Q: What does mBJ give for cristobalite-type BPO4 (I-4) (-0.8% biaxial strain in the (001) plane)?
A: The electron effective mass is 0.68 m_e.

Task: estimate the DFT (PBEsol) result for ScBiAl₂O₆ (R3) (+1.6% uniaxial strain along [0001]).
Answer: electron effective mass 0.61 m_e

Task: estimate the revPBE result for MgTiO₃ (magnesium metatitanate) (P4mm) (remark: doubtful).
Answer: electron effective mass 1.07 m_e

Task: estimate the r2SCAN meta-GGA result for Y3GeN3O2 (Fmm2) (+1.5% biaxial strain in the (001) plane) (remark: doubtful).
Answer: electron effective mass 0.71 m_e

Q: What does r2SCAN meta-GGA give for PbGeO₂ (P4/nmm)?
A: The electron effective mass is 0.35 m_e.

Q: What does MS2 give for MnBr₂ (manganese dibromide) (C2/m) (-0.8% biaxial strain in the (001) plane) (remark: doubtful)?
A: The electron effective mass is 1.77 m_e.

Q: What does GLLB-SC give for WMoTe4 (P-6m2) (+3% biaxial strain in the (0001) plane)?
A: The electron effective mass is 0.69 m_e.

Task: estimate the GLLB-SC result for Cd2Zn2SeSTe2 (P3m1).
Answer: electron effective mass 0.13 m_e